formula; space group; theory; remark; formation energy [eV/atom]
KAgSe; P4/nmm; TM; doubtful: it includes the strain energy of another functional's geometry; -0.66
Sr2PtZn; P21/m; HSE; doubtful: it includes the strain energy of another functional's geometry; -0.61
Mg4Te3SO16; P-43m; SevenNet-l3i5 (machine-learned potential); -; -1.50
CaIrIn4; Pmma; r²SCAN; -; -0.47
NbW3S8; Pm; r²SCAN; doubtful: it includes the strain energy of another functional's geometry; -1.00
Sc6TeS4; C2/m; r2SCAN+SOC; -; -1.76
BaBi2O4; R-3m; GGA-PBEsol; doubtful: it includes the strain energy of another functional's geometry; -1.63
indium orthotantalate; C2; MACE-MPA-0 (machine-learned potential); -; -2.48
Ba2Pt5Au5; Pmmm; HSE; -; -0.55
HfZr2Co; Cmc21; DFT-LDA; doubtful: it includes the strain energy of another functional's geometry; -0.24
MgYCu; P-62m; GGA-PBEsol; -; -0.20
LaPtAuSi2; P4/nmm; GGA-PBEsol; -; -1.01
FeCu8; I4/mmm; vdW-DF2; "not the ground state; doubtful: it includes the strain energy of another functional's geometry"; 0.17
NbPtSi; Pnma; DFT-LDA; doubtful: it includes the strain energy of another functional's geometry; -0.85
magnesium thioaluminate; I-42m; DFT-LDA; -; -1.28
SrCaSO; I41md; r²SCAN; -; -2.62
CuInTeS; P1; PET-OMat-S+D3(BJ) (machine-learned potential); -; -0.32
Mo2VReS8; Imm2; MACE-MPA-0 (machine-learned potential); doubtful: it includes the strain energy of another functional's geometry; -0.74
Ca3Pd2As4; C2/m; DFT-LDA; doubtful: it includes the strain energy of another functional's geometry; -0.93
LaPtAu3; Imm2; optB88-vdW; doubtful: it includes the strain energy of another functional's geometry; -0.61
BaPd2Au; R-3m; optB88-vdW; doubtful: it includes the strain energy of another functional's geometry; -0.51
As3PTe6; Cm; rVV10; -; 0.05
CsKCd2SbAs; P1; MACE-MPA-0 (machine-learned potential); -; -0.41
Cr12GaSn2; I4/m; GGA-PBEsol; -; 0.11